{"formula": "amorphous multicomponent oxide with In, Ga and Zn cations in a mole ratio of 1:1:2", "case": "Zn atom (bonded to 4 O; 3.77 Å from the defect) at an O vacancy (charge +2; the missing O was bonded to 2 In, 1 Ga and 1 Zn; nearest metals In at 2.3 Å, Zn at 2.5 Å, Ga at 2.8 Å, In at 2.8 Å and Ga at 3.0 Å)", "xc": "DFT-r2SCAN", "remark": "such values missed their lab check; a learned potential made the glass", "quadrupole coupling C_Q of ⁶⁷Zn [MHz]": -26.3, "field-gradient asymmetry η": 0.34}
{"formula": "AlN (aluminum nitride)", "case": "Si-on-Al substitution next to a Si-on-Al substitution, charge 0, C1 but nearly Cs symmetry, local vibrational mode: the 2nd highest of 2, mostly of atoms other than the defect's Si and Si, in a phonon gap", "xc": "RPBE at r2SCAN's lattice", "remark": "its lab check passed, but had no case like this", "harmonic wavenumber [cm-1]": 601}
{"formula": "reaction Ni(EtCp)2* → Ni(cyclo[C(CHCH3)CHCHCHCH])(EtCp)* + H* on Al/Ni-terminated NiAl(110) precovered with 1.8 CH3CH(CH2)CH3 per nm²", "case": "surface cell area 1.64 nm²", "xc": "optB88-vdW//rev-vdW-DF2", "remark": "the same calculation in rev-vdW-DF2 missed its lab check on clean surfaces' barriers; it binds differently on the clean surface", "energy of the transition state less that on the clean surface, both relative to the gas [eV]": -0.46}
{"formula": "gaseous SnH2Br2", "case": "name: dibromodihydridotin", "xc": "G0W0@ωB97X-D3(BJ)//ωB97X-D3(BJ)", "remark": "not checked against measurements", "binding energy of occupied level 2 (counted from the highest, with levels of like energy grouped) [eV]": 11.1, "binding energy of occupied level 3 (counted from the highest, with levels of like energy grouped) [eV]": 12.5, "binding energy of occupied level 4 (counted from the highest, with levels of like energy grouped) [eV]": 12.7, "binding energy of occupied level 5 (counted from the highest, with levels of like energy grouped) [eV]": 13.3, "binding energy of occupied level 6 (counted from the highest, with levels of like energy grouped) [eV]": 17.5, "binding energy of occupied level 7 (counted from the highest, with levels of like energy grouped) [eV]": 24.2}
{"formula": "a-Al2O3 between two TaN(001) contacts", "case": "Al atom (bonded to 5 O at 1.84 to 2.15 Å and 1 N at 2.00 Å; 1.9 Å into the amorphous Al2O3 from the electrode's outer plane) in a stack", "xc": "r2SCAN ΔSCF", "remark": "atoms' shifts narrowly missed their lab check; one small model of the interface; the stack has a lower, rebuilt form; the shift's zero is unsure by a few tenths of an eV; the frozen core made Al's shifts 12% off in test molecules", "core-level Al 2p binding-energy shift (relative to the mean line 3 to 5.5 Å from the metal in the amorphous Al2O3) [eV]": -0.89}
{"formula": "amorphous multicomponent oxide with In, Ga and Zn cations in a mole ratio of 1:4:1", "case": "interstitial H (charge -1; with two electrons trapped on metals)", "xc": "DFT-r2SCAN", "remark": "not checked against measurements; a learned potential made the glass; without the cell's charged background, about 0.2 eV higher per unit of positive charge; with the core hole its sign may differ; some sites may ionize in a larger cell; some sites aren't minima in HSE06; most sites include a lasting rearrangement of the glass; most sites are probably less stable than at charge +1", "initial-state O 1s binding-energy shift (averaged over the O other than a hydroxyl's within 4 Å of the defect, relative to the same atoms without it, mean over 34 sites) [eV]": -0.09, "initial-state O 1s binding-energy shift (averaged over the O other than a hydroxyl's within 4 Å of the defect, relative to the same atoms without it, lowest of 34 sites) [eV]": -0.37, "initial-state O 1s binding-energy shift (averaged over the O other than a hydroxyl's within 4 Å of the defect, relative to the same atoms without it, highest of 34 sites) [eV]": 0.29}
{"formula": "In-Ga-O in the amorphous phase (In:Ga at. ratio 2:1)", "case": "O atom (bonded to 1 In and 2 Ga; 2.95 Å from the defect) at interstitial H (charge +1; as a hydroxyl; nearest metals In at 2.5 Å, In at 2.6 Å, Ga at 2.6 Å, In at 3.0 Å and In at 3.3 Å)", "xc": "LAK on r2SCAN geometries", "remark": "such values missed their lab check; a learned potential made the glass", "quadrupole coupling C_Q of ¹⁷O [MHz]": 5.39}
{"formula": "hydrogen interstitial defect in amorphous Al-Sn-Zn oxide of metal composition Al:Sn:Zn = 1:2:4", "case": "averaged over sites", "xc": "DD-PBE0", "remark": "a learned potential made the glass; not checked against measurements; some of its traps are shallow in r2SCAN, and may ionise in a larger cell", "transition level below conduction band (+1/-1) [eV]": 0.18}
{"formula": "aqueous cleavage of the Si-O bond of Si(OH)-O at a corner of the cube Si8O12, whose other corners bear H (a cluster model of SiO2) by acid hydrolysis with H3O⁺", "case": "3 extra explicit H2O, [etchant] = 1 M, associative pathway", "xc": "PBE0-D3(BJ)/SMD//B3LYP-D4", "remark": "this method missed its lab check; probably too high, as the hydronium must stay beside the bond", "Gibbs energy barrier at 25 °C (largest rise from the reactants or any minimum reached first) [kJ/mol]": 100.8, "log10 of the Eyring rate per bond in s⁻¹ (25 °C, 1 mol/L of etchant)": -4.9}
{"formula": "cluster of 3 Fe atoms on the bare GaAs(110) surface", "case": "unreacted with the surface", "xc": "r2SCAN+rVV10", "remark": "this method missed its lab check; an atom lies within the surface; rests on an intact structure that is metastable against reacting with the surface; its magnetic state differs between methods", "energy of the heaped or upright form less the flat-lying form [eV]": -0.45}
{"formula": "substrate-free SnO2 film (tetragonal rutile, P42/mnm) with (110) orientation and 6 layers of cations", "case": "p(2×1), clean surfaces, 2 substitutional In at Sn sites with 1 O vacancy per 43 Å² cell, dopants in the middle of the film", "xc": "r2SCAN+rVV10", "remark": "not checked against measurements", "mean effective coordination number of In": 5.0, "mean bond length of In [Å]": 2.082, "mean Bader charge of In [e]": 1.94, "shortest distance from In to In [Å]": 3.55, "shortest distance from In to O vacancy [Å]": 2.14, "mean change in the bond vectors far from the dopants [Å]": 0.05}
{"formula": "adsorbed Al5 cluster on an α-cristobalite SiO2(101) slab with areal densities of 2.4 nm⁻² for OSi(CH3)3 and 2.4 nm⁻² for OH", "case": "unreacted with the surface", "xc": "rev-vdW-DF2", "remark": "the same calculation in r2SCAN+rVV10 missed its lab check; may include a change of the surface itself; an atom lies within the surface; rests on an intact structure that is metastable against reacting with the surface; the flat form isn't level", "energy of the heaped or upright form less the flat-lying form [eV]": -0.35}
{"formula": "an interstitial O2 molecule in amorphous In-Zn oxide (In:Zn = 1:1)", "case": "at a site beside a void where it rests at charge 0 as a triplet O2 molecule, with O bonded to In at 2.58 Å, and O bonded to Zn at 2.19 Å, Fermi level at the conduction band minimum, against O2 gas", "xc": "HSE06 (relaxed in HSE06)", "remark": "a learned potential made the glass; not checked against measurements, and a related check on crystals missed; without dispersion; one site in one model", "formation energy (charge -2) [eV]": 0.95}
{"formula": "Ga-Zn-O in the amorphous phase (Ga:Zn at. ratio 2:1)", "case": "O atom (bonded to 2 Ga and 1 Zn; 3.27 Å from the defect) at an O vacancy (charge 0; the missing O was bonded to 2 Ga and 1 Zn; nearest metals Ga at 1.6 Å, Zn at 1.8 Å, Ga at 2.3 Å, Ga at 2.5 Å and Zn at 3.4 Å)", "xc": "HSE06 on r2SCAN geometries", "remark": "such values missed their lab check; a learned potential made the glass", "quadrupole coupling C_Q of ¹⁷O [MHz]": 4.92}
{"formula": "In-Zn-O in the amorphous phase (In:Zn at. ratio 1:3)", "case": "Zn atom (bonded to 4 O; 2.75 Å from the defect) (the higher in shift of 2 such) at interstitial H (charge -1; as a hydroxyl; nearest metals Zn at 2.4 Å, Zn at 2.4 Å, Zn at 2.7 Å, Zn at 2.8 Å and Zn at 2.9 Å)", "xc": "DFT-r2SCAN", "remark": "not checked against measurements; a learned potential made the glass; it may ionize in a larger cell; metals trap two of the electrons, and in HSE06 such forms are almost never as stable as charge +1; includes a lasting rearrangement of the glass; without the cell's charged background, about 0.2 eV higher per unit of positive charge; with the core hole its sign may differ", "initial-state Zn 1s binding-energy shift (relative to its element's mean in the defect-free film) [eV]": -0.06, "initial-state Zn 1s binding-energy shift (relative to the same atom without the defect) [eV]": 0.03}
{"formula": "(2×1)-reconstructed Si(100) surface with each dimer atom capped by one H", "case": "Cl atom (bonded to Mo; Cl-Mo 2.25 Å; one of 2 alike) of intact adsorbed MoOCl4, 0.85 nm⁻² coverage", "xc": "r2SCAN+rVV10", "remark": "partly dissociated, with a bond stretched by over 18%; at best metastable, as a reacted form is lower; a bond of the surface opens", "height above the adsorbate-free surface's top heavy atom [Å]": 5.1}